First-principles data

F⁻ attack, with NH₄⁺, on the Si-Si bond of SiH₂-Si in water, at an edge site of a ten-atom Si cluster capped with H that models a Si(100) surface, with 3 extra water molecules treated explicitly, 1 mol L⁻¹ preassembled etchant, via an associative pathway; ωB97M-V/SMD//B3LYP-D4 (remark: this method missed its lab check); electronic energy of the product complex relative to the isolated reactants -80.3 kJ mol⁻¹
Hf-O bond breaking by aqueous HF/H₃O⁺ etchant in the Hf(OSiH₃)₂(OH)-OSiH₃ cluster model of Hf silicate, with 3 extra waters treated explicitly, 1 mol L⁻¹ preassembled etchant, metal first coordinates the incoming group; ωB97M-V/SMD//B3LYP-D4 (remark: this method missed its lab check; includes the metal's uptake of water; the metal may hold too few waters; forms with a further bridge, which can be much lower, were left out); electronic energy of the product complex relative to the isolated reactants -182.4 kJ mol⁻¹